HSE06 ΔSCF on r2SCAN+rVV10 geometries run on pristine am-InGaZnO4 surface, surface Ga atom (bonded to 4 O, and to N of the adsorbate; 1.8 Å below the adsorbate-free surface's top heavy atom) beside intact adsorbed Ti(NMe2)4, surface coverage 0.86 nm⁻² (remark: its lab check passed, but had no case like this; one small patch, and a learned potential made the glass; at best metastable, as a reacted form is lower) finished: Ga 2p3/2 chemical shift referenced to the substrate's own Ga 2p3/2 line = -0.25 eV
PBEsol ΔSCF on r2SCAN+rVV10 geometries run on bare W(110) slab, Ga atom (in CH3Ga; bonded to C, and to 4 W of the surface) of reacted GaMe3 (split into CH3Ga (on W) and 2 × CH3 (on W)), surface coverage 0.88 nm⁻² (remark: not checked against measurements; other products may be lower) finished: core-level Ga 2p3/2 binding-energy shift (relative to Ga bonded to 3 C in gaseous GaMe3, after adding the adsorbate-free surface's work function) = -2.34 eV
PBEsol ΔSCF on r2SCAN+rVV10 geometries run on clean (001)-oriented C54 TiSi2 surface, Ga atom (in C4H10Ga; bonded to 2 C, and to 2 Si and 2 Ti of the surface) of reacted GaEt3 (split into C4H10Ga (on Si and Ti) and C2H5 (on Si and Ti)), surface coverage 0.64 nm⁻² (remark: not checked against measurements; the thin slab distorts; the surface is metastable, as it has a lower form; other products may be lower) finished: core-level Ga 2p3/2 binding-energy shift (relative to Ga bonded to 3 C in gaseous GaEt3, after adding the adsorbate-free surface's work function) = -2.29 eV
PBEsol ΔSCF on r2SCAN+rVV10 geometries run on bare (10-10) face of GaN, surface Ga atom (bonded to 3 N, and to O of the adsorbate; level with the adsorbate-free surface's top heavy atom) beside intact adsorbed EtOH, surface coverage 1.01 nm⁻² (remark: its lab check passed, but had no case like this; at best metastable, as a reacted form is lower) finished: Ga 2p3/2 chemical shift referenced to the substrate's own Ga 2p3/2 line = 0.27 eV